Simulation summary

the gas-phase reaction MgCl(OiPr) → MgCl + OiPr was studied in a collision-limit estimate on r2SCAN-D4//PBE0-D3(BJ) (remark: not checked against measurements), where its log10 of an upper bound on the high-pressure rate constant in s⁻¹ at 200 °C equals -23.1, its log10 of an upper bound on the high-pressure rate constant in s⁻¹ at 300 °C equals -15.9 and its log10 of an upper bound on the high-pressure rate constant in s⁻¹ at 400 °C equals -10.8.

the gas-phase reaction AlBr3(PMe3) → AlBr3 + PMe3 was studied in a collision-limit estimate on ωB97M(2)//PBE0-D3(BJ) (remark: not checked against measurements), where its log10 of an upper bound on the high-pressure rate constant in s⁻¹ at 200 °C equals 1.9, its log10 of an upper bound on the high-pressure rate constant in s⁻¹ at 300 °C equals 4.9 and its log10 of an upper bound on the high-pressure rate constant in s⁻¹ at 400 °C equals 6.9.

Within a collision-limit estimate on r2SCAN-D4//PBE0-D3(BJ), the gas-phase reaction SiF(NMe2)3 → SiF(NMe2)2 + NMe2 (remark: not checked against measurements) is found to have a log10 of an upper bound on the high-pressure rate constant in s⁻¹ at 200 °C of -22.0, a log10 of an upper bound on the high-pressure rate constant in s⁻¹ at 300 °C of -14.6 and a log10 of an upper bound on the high-pressure rate constant in s⁻¹ at 400 °C of -9.4.

the gas-phase reaction Ga(dmp) → Ga + dmp (dmp: 3-dimethylaminopropyl) was studied in a collision-limit estimate on ωB97M-V//PBE0-D3(BJ) (remark: not checked against measurements), where its log10 of an upper bound on the high-pressure rate constant in s⁻¹ at 200 °C equals -14.1, its log10 of an upper bound on the high-pressure rate constant in s⁻¹ at 300 °C equals -8.6 and its log10 of an upper bound on the high-pressure rate constant in s⁻¹ at 400 °C equals -4.7.

Within a collision-limit estimate on PBE0-D3(BJ), the gas-phase reaction Pd(dmae)2 → Pd(dmae) + dmae (dmae: 2-dimethylaminoethoxo) (remark: not checked against measurements) is found to have a log10 of an upper bound on the high-pressure rate constant in s⁻¹ at 200 °C of -18.7, a log10 of an upper bound on the high-pressure rate constant in s⁻¹ at 300 °C of -11.4 and a log10 of an upper bound on the high-pressure rate constant in s⁻¹ at 400 °C of -6.4.

Within a collision-limit estimate on r2SCAN-D4//PBE0-D3(BJ), the gas-phase reaction GeH2Me2 → GeHMe2 + H (remark: not checked against measurements) is found to have a log10 of an upper bound on the high-pressure rate constant in s⁻¹ at 200 °C of -21.0, a log10 of an upper bound on the high-pressure rate constant in s⁻¹ at 300 °C of -14.3 and a log10 of an upper bound on the high-pressure rate constant in s⁻¹ at 400 °C of -9.6.

Within a collision-limit estimate on ωB97M(2)//PBE0-D3(BJ), the gas-phase reaction Bi(OEt)3 → Bi(OEt)2 + OEt (remark: not checked against measurements) is found to have a log10 of an upper bound on the high-pressure rate constant in s⁻¹ at 200 °C of -11.0, a log10 of an upper bound on the high-pressure rate constant in s⁻¹ at 300 °C of -5.6 and a log10 of an upper bound on the high-pressure rate constant in s⁻¹ at 400 °C of -1.8.

the gas-phase reaction WF6(NH2Me) → WF6 + MeNH2 was studied in a collision-limit estimate on ωB97M-V//PBE0-D3(BJ) (remark: not checked against measurements; at the collision or kT/h limit), where its log10 of an upper bound on the high-pressure rate constant in s⁻¹ at 400 °C equals 13.1.

the gas-phase reaction WO2Br2 → WOBr2 + O was studied in a collision-limit estimate on CCSD(T)//PBE0-D3(BJ) (remark: not checked against measurements; a ground state's spin is unsure), where its log10 of an upper bound on the high-pressure rate constant in s⁻¹ at 200 °C equals -56.7, its log10 of an upper bound on the high-pressure rate constant in s⁻¹ at 300 °C equals -43.6 and its log10 of an upper bound on the high-pressure rate constant in s⁻¹ at 400 °C equals -34.5.

Within a collision-limit estimate on CCSD(T)//PBE0-D3(BJ), the gas-phase reaction TiCl3(OtBu) → TiCl3 + OtBu (remark: not checked against measurements) is found to have a log10 of an upper bound on the high-pressure rate constant in s⁻¹ at 200 °C of -28.4, a log10 of an upper bound on the high-pressure rate constant in s⁻¹ at 300 °C of -20.2 and a log10 of an upper bound on the high-pressure rate constant in s⁻¹ at 400 °C of -14.3.

the gas-phase reaction LaI2 → LaI + I was studied in a collision-limit estimate on r2SCAN-D4//PBE0-D3(BJ) (remark: not checked against measurements; a ground state's spin is unsure), where its log10 of an upper bound on the high-pressure rate constant in s⁻¹ at 200 °C equals -25.6, its log10 of an upper bound on the high-pressure rate constant in s⁻¹ at 300 °C equals -18.5 and its log10 of an upper bound on the high-pressure rate constant in s⁻¹ at 400 °C equals -13.5.

the gas-phase reaction Ge(OEt)4 → Ge(OEt)3 + OEt was studied in a collision-limit estimate on ωB97M-V//PBE0-D3(BJ) (remark: not checked against measurements), where its log10 of an upper bound on the high-pressure rate constant in s⁻¹ at 200 °C equals -20.4, its log10 of an upper bound on the high-pressure rate constant in s⁻¹ at 300 °C equals -13.1 and its log10 of an upper bound on the high-pressure rate constant in s⁻¹ at 400 °C equals -8.0.

the gas-phase reaction Cr(CO)5(py) → Cr(CO)4(py) + CO (py: pyridine) was studied in a collision-limit estimate on ωB97M(2)//PBE0-D3(BJ) (remark: not checked against measurements), where its log10 of an upper bound on the high-pressure rate constant in s⁻¹ at 200 °C equals 1.3, its log10 of an upper bound on the high-pressure rate constant in s⁻¹ at 300 °C equals 4.4 and its log10 of an upper bound on the high-pressure rate constant in s⁻¹ at 400 °C equals 6.5.

Within a collision-limit estimate on r2SCAN-D4//PBE0-D3(BJ), the gas-phase reaction TiCpF3 → TiCpF2 + F (remark: not checked against measurements) is found to have a log10 of an upper bound on the high-pressure rate constant in s⁻¹ at 200 °C of -41.5, a log10 of an upper bound on the high-pressure rate constant in s⁻¹ at 300 °C of -31.0 and a log10 of an upper bound on the high-pressure rate constant in s⁻¹ at 400 °C of -23.7.

the gas-phase reaction Zr(NMe2)2(OiPr)2 → Zr(NMe2)2(OiPr) + OiPr was studied in a collision-limit estimate on ωB97M-V//PBE0-D3(BJ) (remark: not checked against measurements), where its log10 of an upper bound on the high-pressure rate constant in s⁻¹ at 200 °C equals -34.1, its log10 of an upper bound on the high-pressure rate constant in s⁻¹ at 300 °C equals -24.6 and its log10 of an upper bound on the high-pressure rate constant in s⁻¹ at 400 °C equals -18.0.

the gas-phase reaction ZrCl4(PH3) → ZrCl4 + PH3 was studied in a collision-limit estimate on ωB97M(2)//PBE0-D3(BJ) (remark: not checked against measurements), where its log10 of an upper bound on the high-pressure rate constant in s⁻¹ at 200 °C equals 12.3.

Within a collision-limit estimate on ωB97M-V//PBE0-D3(BJ), the gas-phase reaction In(SiH3)Cl2 → In(SiH3)Cl + Cl (remark: not checked against measurements) is found to have a log10 of an upper bound on the high-pressure rate constant in s⁻¹ at 200 °C of -25.0, a log10 of an upper bound on the high-pressure rate constant in s⁻¹ at 300 °C of -17.6 and a log10 of an upper bound on the high-pressure rate constant in s⁻¹ at 400 °C of -12.3.

the gas-phase reaction Ir(Me-amd)(cod) → Ir(Me-amd) + cod (Me-amd: N,N'-dimethylacetamidinato, cod: 1,5-cyclooctadiene) was studied in a collision-limit estimate on ωB97M(2)//PBE0-D3(BJ) (remark: not checked against measurements), where its log10 of an upper bound on the high-pressure rate constant in s⁻¹ at 200 °C equals -34.9, its log10 of an upper bound on the high-pressure rate constant in s⁻¹ at 300 °C equals -25.2 and its log10 of an upper bound on the high-pressure rate constant in s⁻¹ at 400 °C equals -18.3.

Within a collision-limit estimate on ωB97M(2)//PBE0-D3(BJ), the gas-phase reaction GeMe3(Me-amd) → GeMe2(Me-amd) + Me (Me-amd: N,N'-dimethylacetamidinato) (remark: not checked against measurements) is found to have a log10 of an upper bound on the high-pressure rate constant in s⁻¹ at 200 °C of -18.6, a log10 of an upper bound on the high-pressure rate constant in s⁻¹ at 300 °C of -12.0 and a log10 of an upper bound on the high-pressure rate constant in s⁻¹ at 400 °C of -7.5.

Within a collision-limit estimate on CCSD(T)//PBE0-D3(BJ), the gas-phase reaction AsMe2(OH) → AsMe2 + OH (remark: not checked against measurements) is found to have a log10 of an upper bound on the high-pressure rate constant in s⁻¹ at 200 °C of -20.8, a log10 of an upper bound on the high-pressure rate constant in s⁻¹ at 300 °C of -14.1 and a log10 of an upper bound on the high-pressure rate constant in s⁻¹ at 400 °C of -9.4.

the gas-phase reaction In(NMe2)(OiPr)2 → In(NMe2)(OiPr) + OiPr was studied in a collision-limit estimate on ωB97M-V//PBE0-D3(BJ) (remark: not checked against measurements), where its log10 of an upper bound on the high-pressure rate constant in s⁻¹ at 200 °C equals -13.6, its log10 of an upper bound on the high-pressure rate constant in s⁻¹ at 300 °C equals -7.6 and its log10 of an upper bound on the high-pressure rate constant in s⁻¹ at 400 °C equals -3.4.

Within a collision-limit estimate on PBE0-D3(BJ), the gas-phase reaction Si(NC4H8)(OMe)3 → Si(OMe)3 + NC4H8 (NC4H8: pyrrolidino) (remark: not checked against measurements) is found to have a log10 of an upper bound on the high-pressure rate constant in s⁻¹ at 200 °C of -24.1, a log10 of an upper bound on the high-pressure rate constant in s⁻¹ at 300 °C of -16.4 and a log10 of an upper bound on the high-pressure rate constant in s⁻¹ at 400 °C of -11.0.

the gas-phase reaction Co(C5Me5)2 → Co(C5Me5) + C5Me5 was studied in a collision-limit estimate on ωB97M-V//PBE0-D3(BJ) (remark: not checked against measurements; a ground state's spin is unsure), where its log10 of an upper bound on the high-pressure rate constant in s⁻¹ at 200 °C equals -20.7, its log10 of an upper bound on the high-pressure rate constant in s⁻¹ at 300 °C equals -13.4 and its log10 of an upper bound on the high-pressure rate constant in s⁻¹ at 400 °C equals -8.3.

the gas-phase reaction Ru(CO)3(tBu-dad) → Ru(CO)2(tBu-dad) + CO (tBu-dad: 1,4-di-tert-butyl-1,4-diazabutadiene) was studied in a collision-limit estimate on r2SCAN-D4//PBE0-D3(BJ) (remark: not checked against measurements; the functionals disagree widely; the program warned about an electronic state; a ground state's spin is unsure), where its log10 of an upper bound on the high-pressure rate constant in s⁻¹ at 200 °C equals -1.1, its log10 of an upper bound on the high-pressure rate constant in s⁻¹ at 300 °C equals 2.3 and its log10 of an upper bound on the high-pressure rate constant in s⁻¹ at 400 °C equals 4.7.

the gas-phase reaction [ZnMe(SH)]2 → 2 ZnMe(SH) was studied in a collision-limit estimate on ωB97M(2)//PBE0-D3(BJ) (remark: not checked against measurements), where its log10 of an upper bound on the high-pressure rate constant in s⁻¹ at 200 °C equals 10.1, its log10 of an upper bound on the high-pressure rate constant in s⁻¹ at 300 °C equals 11.5 and its log10 of an upper bound on the high-pressure rate constant in s⁻¹ at 400 °C equals 12.5.

Within a collision-limit estimate on ωB97M(2)//PBE0-D3(BJ), the gas-phase reaction SiH3I → SiH2I + H (remark: not checked against measurements) is found to have a log10 of an upper bound on the high-pressure rate constant in s⁻¹ at 200 °C of -24.5, a log10 of an upper bound on the high-pressure rate constant in s⁻¹ at 300 °C of -17.2 and a log10 of an upper bound on the high-pressure rate constant in s⁻¹ at 400 °C of -12.0.

the gas-phase reaction SnH2(thf) → SnH2 + THF (thf: tetrahydrofuran) was studied in a collision-limit estimate on CCSD(T)//PBE0-D3(BJ) (remark: not checked against measurements), where its log10 of an upper bound on the high-pressure rate constant in s⁻¹ at 200 °C equals 8.9, its log10 of an upper bound on the high-pressure rate constant in s⁻¹ at 300 °C equals 10.3 and its log10 of an upper bound on the high-pressure rate constant in s⁻¹ at 400 °C equals 11.2.

Within a collision-limit estimate on PBE0-D3(BJ), the gas-phase reaction [Sc(NHMe)3]2 → 2 Sc(NHMe)3 (remark: not checked against measurements) is found to have a log10 of an upper bound on the high-pressure rate constant in s⁻¹ at 200 °C of -7.6, a log10 of an upper bound on the high-pressure rate constant in s⁻¹ at 300 °C of -2.7 and a log10 of an upper bound on the high-pressure rate constant in s⁻¹ at 400 °C of 0.6.

Within a collision-limit estimate on PBE0-D3(BJ), the gas-phase reaction GeCl2(OiPr)2 → GeCl(OiPr)2 + Cl (remark: not checked against measurements) is found to have a log10 of an upper bound on the high-pressure rate constant in s⁻¹ at 200 °C of -24.9, a log10 of an upper bound on the high-pressure rate constant in s⁻¹ at 300 °C of -17.5 and a log10 of an upper bound on the high-pressure rate constant in s⁻¹ at 400 °C of -12.3.

Within a collision-limit estimate on ωB97M(2)//PBE0-D3(BJ), the gas-phase reaction ZrCp(NMe2)3 → Zr(NMe2)3 + Cp (remark: not checked against measurements) is found to have a log10 of an upper bound on the high-pressure rate constant in s⁻¹ at 200 °C of -25.7, a log10 of an upper bound on the high-pressure rate constant in s⁻¹ at 300 °C of -17.7 and a log10 of an upper bound on the high-pressure rate constant in s⁻¹ at 400 °C of -12.1.

the gas-phase reaction Ga(allyl)Cl2 → GaCl2 + allyl was studied in a collision-limit estimate on PBE0-D3(BJ) (remark: not checked against measurements), where its log10 of an upper bound on the high-pressure rate constant in s⁻¹ at 200 °C equals -7.2, its log10 of an upper bound on the high-pressure rate constant in s⁻¹ at 300 °C equals -2.7 and its log10 of an upper bound on the high-pressure rate constant in s⁻¹ at 400 °C equals 0.4.

Within a collision-limit estimate on CCSD(T)//PBE0-D3(BJ), the gas-phase reaction ZnHBr → ZnH + Br (remark: not checked against measurements) is found to have a log10 of an upper bound on the high-pressure rate constant in s⁻¹ at 200 °C of -28.6, a log10 of an upper bound on the high-pressure rate constant in s⁻¹ at 300 °C of -20.8 and a log10 of an upper bound on the high-pressure rate constant in s⁻¹ at 400 °C of -15.4.